Computed values

Within r2SCAN, a neutral vacant Co site (site 2 of 2) in tetragonal WCo2Pt (I-4m2) (36-atom cell) is found to have a near-Fermi-level density of states (DOS, window half-width ≈ 0.4 eV) of 0.647 states/eV per atom, a DOS spin polarization near EF of -4.88 %, a total magnetic moment per cell of 21.7 Bohr magnetons and a largest local magnetic moment (spin contribution) of 1.663 Bohr magnetons.